DFT results

| formula | case | method | remark | core-level C 1s binding-energy shift (relative to C bonded to H and 2 C in gaseous benzotriazole, a mean over 4 such atoms) [eV] |
|---|---|---|---|---|
| dried amorphous SiO2, with strained, exposed Si and 1.4 free OH per nm² | C atom (bonded to H and 2 C; one of 4 alike) of intact adsorbed benzotriazole, coverage 0.69 per nm² | HSE06 ΔSCF on r2SCAN+rVV10 geometries | not checked against measurements; one small patch, and a learned potential made the glass; the surface is metastable, as it has a lower form | 0.78 |